Computed values

formula; space group; system; functional; result
trigonal YOF; -; point defect Fe_Y; r²SCAN; "dNN(Fe–O) at q = 0 1.92 Å; displacement of Fe from the lattice site in charge state 0 0.54 Å; dNN(Fe–O) at q = -1 1.98 Å; displacement of Fe from the lattice site in charge state -1 0.43 Å; dNN(Fe–O) at q = -2 1.90 Å; displacement of Fe from the lattice site in charge state -2 0.98 Å"
Pb2ZrTiO6; R3m, rhombohedral; point defect Fe_Ti; DD-RSH-CAM; "dNN(Fe–O) at q = -4 2.01 Å; displacement of Fe from the lattice site in charge state -4 0.06 Å"